Simulation summary

Co3Zn2Ge2 (R-3m), Rh substituting for Co (11-fold site), 1 in 12 by r²SCAN → electronic density of states near the Fermi level (within about 0.4 eV) 0.621 states/eV per atom